Calculated properties

Y2Zn3Al in Cm, #8 / r²SCAN / volume per atom 20 A^3/atom
Ba2CrO4 in Pnma / r2SCAN+U / energy separation between the spin-up and spin-down valence band maxima 0.06 eV / opposite-spin conduction band edge above the CBM 0.20 eV